DFT results

V4Ge2C (P-62m) by DFT-r2SCAN → largest atomic magnetic moment 0.33 μB, saturation magnetization 0.00 T, abs((N_↑ − N_↓)/(N_↑ + N_↓)) at E_F 4 %